Simulation summary

With HSE06 on r2SCAN geometries, we obtain for Si-site N at the Si-core 90° partial (Shockley type, basal plane) in SiC [P6₃mc] (4H polytype, Burgers vector 1/3⟨1-100⟩, line along ⟨11-20⟩, glide plane (0001), core structure: glide set, with the double-period reconstruction, one defect per 12.3 Å of line) (remark: not checked against measurements) a most stable charge state at the dislocation core with the Fermi level at mid-gap of 0.00 e, a most stable charge state in the bulk with the Fermi level at mid-gap of 1 e, a charge transition level ε(+1/0) at the dislocation core, relative to the bulk VBM of 1.20 eV, a charge transition level ε(0/-1) at the dislocation core, relative to the bulk VBM of 1.88 eV, a (+1/0) transition level above the bulk valence band maximum for the defect in bulk material of 1.83 eV and a (0/-1) transition level above the bulk valence band maximum for the defect in bulk material of 2.13 eV.
With transition-state theory on r2SCAN+rVV10, we obtain for the reaction Sn-O + CH3OH → Sn-OCH3 + H-O of one molecule with one Sn-O bond in amorphous SnO₂ network (one site chosen for a low-lying TS, d(Sn–O) = 1.93 Å, ∠Sn–O–Sn = 141°, 5 O on the attacked Sn, 2 Sn on the leaving O) (remark: not checked against measurements; a learned potential made the glass; other bonds change too; may be several orders of magnitude too high; the search is unsure in glasses with a metal; the attacked bond doesn't fully break; no tunnelling or back reaction) an intrinsic rate constant at 25 °C with the molecule in place at the bond (log10 of the value in s⁻¹) of 4.8 and a base-10 logarithm of the per-bond reaction rate in s⁻¹ under equilibrium with the gas phase (p = 1 bar, T = 25 °C) of -20.7.
With LAK on r2SCAN geometries, we obtain for an O atom (bonded to 1 In and 2 Ga; 3.18 Å from the defect) at an O vacancy holding two H (charge 0; as two H on metals; the missing O was bonded to 1 In, 1 Ga and 1 Zn; nearest metals Zn at 1.8 Å, Ga at 2.1 Å, In at 2.6 Å, Ga at 3.1 Å and Ga at 3.2 Å) in non-crystalline In–Ga–Zn oxide with [In]:[Ga]:[Zn] = 1:2:1 (remark: such values missed their lab check; a learned potential made the glass) a ¹⁷O QCC (C_Q) of 4.86 MHz.
With DFT (LDA), we obtain for a stack of 6 MoS₂ monolayers in AbA CaC AbA BcB AbA BcB order (site letters run upward through the stack, cations lowercase and anions uppercase) (remark: not checked against measurements) a unit-cell parameter frozen at the single-layer value of 3.120 Å, a ΔV (top vacuum − bottom vacuum) of -83.0 mV and an out-of-plane polarization P_2D (positive upward) of -0.735 pC/m.